{"compound": "HfSnSe₄", "space_group": "C2/m", "system": "+1.2% (100) biaxial strain", "method": "PBE+D3(BJ)", "longest center-to-vertex distance in the Sn coordination polyhedron [Å]": 2.807, "perpendicular strain ε⊥ along the (100) normal [%]": -0.865}
{"compound": "Hf₂SnGeO₈", "space_group": "Cmmm", "system": "-0.5% (001) biaxial strain", "method": "DFT-PBEsol", "longest center-to-vertex distance in the Sn coordination polyhedron [Å]": 2.099, "perpendicular strain ε⊥ along the (001) normal [%]": 0.329}
{"compound": "alpha-Sn₂P₂O₇", "system": "+1.5% (001) biaxial strain", "method": "DFT-PBEsol", "longest center-to-vertex distance in the Sn coordination polyhedron [Å]": 2.243, "perpendicular strain ε⊥ along the (001) normal [%]": -0.330}
{"compound": "Cu₆SnMoS₈", "space_group": "Pm", "system": "-0.5% (001) biaxial strain", "method": "DFT-PBEsol", "longest center-to-vertex distance in the Sn coordination polyhedron [Å]": 2.424, "perpendicular strain ε⊥ along the (001) normal [%]": 0.584}
{"compound": "PbSnBi₂", "space_group": "P3m1", "system": "+1.5% (0001) biaxial strain", "method": "DFT-PBE", "remark": "doubtful", "longest center-to-vertex distance in the Sn coordination polyhedron [Å]": 3.694}
{"compound": "SnMoO₅", "space_group": "Amm2", "method": "DFT-PBEsol", "longest center-to-vertex distance in the Sn coordination polyhedron [Å]": 2.192}
{"compound": "ordered Sn₀.₂Si₀.₈C", "space_group": "Imm2", "system": "-0.5% (001) biaxial strain", "method": "DFT-PBEsol", "longest center-to-vertex distance in the Sn coordination polyhedron [Å]": 2.146, "perpendicular strain ε⊥ along the (001) normal [%]": 0.375}
{"compound": "ZnSnAl₄O₈", "space_group": "C2/m", "system": "-0.75% (001) biaxial strain", "method": "DFT-PBEsol", "longest center-to-vertex distance in the Sn coordination polyhedron [Å]": 2.285, "perpendicular strain ε⊥ along the (001) normal [%]": 0.707}
{"compound": "Sn₂GeSiO₈", "space_group": "Cmmm", "system": "uniaxially strained by -0.75% along [010]", "method": "DFT-PBEsol", "longest center-to-vertex distance in the Sn coordination polyhedron [Å]": 2.062, "⟨ε⊥⟩ [%]": 0.066}
{"compound": "SnWO₅", "space_group": "Pm", "system": "+0.75% (001) biaxial strain", "method": "DFT-PBEsol", "longest center-to-vertex distance in the Sn coordination polyhedron [Å]": 2.156, "perpendicular strain ε⊥ along the (001) normal [%]": -0.116}
{"compound": "Au₃In₂Sn₃", "space_group": "Pm", "system": "-1.2% (010) biaxial strain", "method": "DFT-PBE", "longest center-to-vertex distance in the Sn coordination polyhedron [Å]": 3.287}
{"compound": "ordered Sn₀.₅Ge₀.₅O₂", "space_group": "Pmn2₁", "system": "-1.6% (001) biaxial strain", "method": "DFT-PBE", "longest center-to-vertex distance in the Sn coordination polyhedron [Å]": 2.107, "perpendicular strain ε⊥ along the (001) normal [%]": 1.935}